bare RuAl (110) substrate, Br atom (bonded to 2 Ru and Al of the surface) of reacted HBr (split into Br (on Al and Ru) and H (on Ru)), coverage 1.00 per nm²; PBEsol ΔSCF on r2SCAN+rVV10 geometries (remark: its lab check passed, but had no case like this; other products may be lower); Br 3d5/2 core-level binding energy relative to E$_F$ (calibrated against one experimental peak): 69.16 eV
OH-terminated amorphous InGaZnO$_4$ (6.9 OH nm⁻²), Br atom (bonded to Ga of the surface; accepting an H bond from O) of reacted HBr (split into Br (on Ga) and H (on O)), coverage 0.86 per nm²; HSE06 ΔSCF on r2SCAN+rVV10 geometries (remark: its lab check passed, but had no case like this; one small patch, and a learned potential made the glass; the surface is metastable, as it has a lower form; other products may be lower); E$_B$(Br 3d5/2) (adsorbate-free surface E$_{vac}$ = 0, calibrated to one experimental line): 74.12 eV
bare Ir(111) surface, Br atom (bonded to 2 Ir of the surface; one of 2 alike) of reacted SiBr4 (split into Br2Si (on Ir) and 2 × Br (on Ir)), coverage 0.98 per nm²; PBEsol ΔSCF on r2SCAN+rVV10 geometries (remark: its lab check passed, but had no case like this; other products may be lower); Br 3d5/2 core-level binding energy relative to E$_F$ (calibrated against one experimental peak): 68.70 eV
Ru(0001) with a quarter monolayer of atomic oxygen adsorbed at hcp hollows in a (2×2) arrangement, Br atom (bonded to 3 Ru of the surface; one of 2 alike) of reacted Br2 (split into 2 × Br (on Ru)), coverage 0.99 per nm²; r2SCAN ΔSCF on r2SCAN+rVV10 geometries (remark: other products may be lower); Br 3d5/2 core-level binding energy relative to E$_F$ (calibrated against one experimental peak): 68.89 eV
Si(100)-(2×1), with one H on each dimer atom, Br atom (in Br3Hf; bonded to Hf; one of 3 alike) of the adsorbed product of the step Si-H* + HfBr4 → Si-HfBr3* + HBr, coverage 0.85 per nm²; PBEsol ΔSCF on r2SCAN+rVV10 geometries (remark: its lab check passed, but had no case like this; the product may have lower forms); E$_B$(Br 3d5/2) (adsorbate-free surface E$_{vac}$ = 0, calibrated to one experimental line): 74.63 eV
dehydrated a-SiO$_2$ (strained, exposed Si sites, 1.4 free OH nm⁻²), Br atom (in Br3Hf; bonded to Hf, and to Si of the surface) of reacted HfBr4 (split into Br3Hf (on O and Si) and Br (on Si)), coverage 0.69 per nm²; r2SCAN ΔSCF on r2SCAN+rVV10 geometries (remark: its lab check passed, but had no case like this; one small patch, and a learned potential made the glass; the surface is metastable, as it has a lower form; other products may be lower); E$_B$(Br 3d5/2) (adsorbate-free surface E$_{vac}$ = 0, calibrated to one experimental line): 75.87 eV
gaseous silicon tetrabromide (SiBr4), Br atom (bonded to Si; one of 4 alike), isolated molecule; HSE06 ΔSCF on r2SCAN+rVV10 geometries; Br 3d5/2 binding energy (referenced to the vacuum level, calibrated to one measured line): 76.55 eV; Br 3d5/2 BE shift (reference: Br attached to H in HBr vapor): -0.81 eV
clean (0001) face of Al$_2$O$_3$ in the alpha phase, Br atom (in Br3Si; bonded to Si, and to Al of the surface; one of 3 alike) of reacted SiBr4 (split into Br3Si (on Al and O) and Br (on Al)), coverage 0.73 per nm²; r2SCAN ΔSCF on r2SCAN+rVV10 geometries (remark: its lab check passed, but had no case like this; other products may be lower); E$_B$(Br 3d5/2) (adsorbate-free surface E$_{vac}$ = 0, calibrated to one experimental line): 75.17 eV
hydroxylated m-HfO$_2$($\bar{1}$11) slab with 2.3 singly coordinated and 2.3 bridge-bonded OH groups per nm² of surface, Br atom (in Br3Hf; bonded to Hf, and to Hf of the surface; Br-Hf 2.66 Å, Br-surface Hf 2.87 Å) of the adsorbed product of the step O-H* + HfBr4 → O-HfBr3* + HBr, coverage 0.76 per nm²; PBEsol ΔSCF on r2SCAN+rVV10 geometries (remark: its lab check passed, but had no case like this; the product may have lower forms); E$_B$(Br 3d5/2) (adsorbate-free surface E$_{vac}$ = 0, calibrated to one experimental line): 74.11 eV
bare Cu(111) surface, Br atom (in Br2Sn; bonded to Sn, and to 3 Cu of the surface; one of 2 alike) of reacted SnBr4 (split into Br2Sn (on Cu) and 2 × Br (on Cu)), coverage 1.14 per nm²; r2SCAN ΔSCF on r2SCAN+rVV10 geometries (remark: its lab check passed, but had no case like this; other products may be lower); Br 3d5/2 core-level binding energy relative to E$_F$ (calibrated against one experimental peak): 68.91 eV
clean NiSi(010) (Pnma setting, b the shortest axis), Br atom (bonded to Si of the surface; one of 2 alike) of reacted Br2 (split into 2 × Br (on Si)), coverage 0.89 per nm²; r2SCAN ΔSCF on r2SCAN+rVV10 geometries (remark: its lab check passed, but had no case like this; the thin slab distorts; the surface is metastable, as it has a lower form; other products may be lower); Br 3d5/2 core-level binding energy relative to E$_F$ (calibrated against one experimental peak): 68.80 eV
TiN(111), with a full layer of O in the places of the next N, and H on one O in three, Br atom (no bond to the surface; accepting 2 H bonds from O) of reacted HBr (split into Br (with no bond to the surface) and H (on O)), coverage 1.08 per nm²; PBEsol ΔSCF on r2SCAN+rVV10 geometries (remark: its lab check passed, but had no case like this; an idealized termination; other products may be lower); Br 3d5/2 core-level binding energy relative to E$_F$ (calibrated against one experimental peak): 68.01 eV
gaseous indium tribromide (InBr3), Br atom (bonded to In; one of 3 alike), isolated molecule; r2SCAN ΔSCF on r2SCAN+rVV10 geometries (remark: its lab check passed, but lacked some of these elements); Br 3d5/2 binding energy (referenced to the vacuum level, calibrated to one measured line): 76.06 eV; Br 3d5/2 BE shift (reference: Br attached to H in HBr vapor): -1.30 eV; ΔBE_initial(Br 3d5/2) vs. Br bonded to H in HBr(g): 0.01 eV; final-state effect on the Br 3d5/2 core-electron binding energy shift from Br bonded to H in gaseous HBr: -1.31 eV
bare W(110) surface, Br atom (bonded to Hf, and to W of the surface; one of 2 alike) of intact adsorbed HfBr4, coverage 0.88 per nm²; PBEsol ΔSCF on r2SCAN+rVV10 geometries (remark: its lab check passed, but had no case like this; at best metastable, as a reacted form is lower); Br 3d5/2 core-level binding energy relative to E$_F$ (calibrated against one experimental peak): 69.28 eV